Computed values

When a pair of neutral Si and Rb atoms in vacuum (collision treated classically, repulsive wall only, lowest state found, as a function of relative translational energy) is calculated with scalar-relativistic MP2 (remark: not checked against measurements), the momentum-transfer cross section at 100 eV is 4.00 Å², the momentum-transfer cross section at 300 eV is 2.22 Å², the momentum-transfer cross section at 1000 eV is 1.05 Å² and the momentum-transfer cross section at 3000 eV is 0.490 Å².